First-principles data

Ca$_{8}$Pd$_{2}$Ag (Cm, monoclinic)
functional: r2SCAN
occupation n_4d per Pd atom: 9.7
centroid of the occupied Pd 4d PDOS (E$_{F}$ = 0): -3.05 eV
occupation n_4d per Ag atom: 9.9
centroid of the occupied Ag 4d PDOS (E$_{F}$ = 0): -4.96 eV

Li$_{4}$SrSb$_{2}$ (R-3m, rhombohedral)
functional: r2SCAN
conduction-band effective mass: 0.40 m₀

C$_{13}$H$_{14}$F$_{3}$NO$_{3}$ (P2$_{1}$, monoclinic)
functional: r2SCAN+rVV10
occupation n_2p per N atom: 3.8
mean energy of the filled nitrogen 2p states measured from the valence band edge: -5.94 eV
occupation n_2p per F atom: 5.1
mean energy of the filled fluorine 2p states measured from the valence band edge: -6.51 eV

DyNiP (P6$_{3}$/mmc, hexagonal)
functional: r2SCAN
elastic modulus c$_{11}$: 256 GPa
elastic modulus c$_{12}$: 107 GPa
elastic modulus c$_{13}$: 91.8 GPa
elastic modulus c$_{33}$: 161 GPa
elastic modulus c$_{44}$: 73.5 GPa

Ge$_{3}$Te$_{2}$Se (Pmmn, orthorhombic)
functional: r2SCAN+rVV10
minimum Ge–Se interatomic distance: 2.54 Å
minimum Ge–Te interatomic distance: 2.89 Å

C4H10N4O2 (C2/c)
functional: r2SCAN+rVV10 shifted to the HSE06 gap
refractive index at 589 nm at 4° to the c axis: 1.53
n (λ = 589 nm, E nearly ⊥ bc): 1.62
refractive index along the b axis at 589 nm: 1.84

NaBa$_{3}$BiO$_{6}$ (R-3c, rhombohedral)
functional: r2SCAN
occupation n_2p per O atom: 5.2
mean energy of the filled oxygen 2p states measured from the valence band edge: -1.11 eV

Cs$_{3}$MnF$_{5}$ (I4/mcm, tetragonal)
functional: r2SCAN+U
effective mass of conduction electrons within the a–b plane: 0.56 m₀
c-axis electron effective mass: 0.50 m₀